Computed values

1. GeSiO4 [Immm]: SevenNet-0+D3(BJ) (machine-learned potential) energy per atom referenced to the P$\bar{4}$21m atomic arrangement 3.539 meV/atom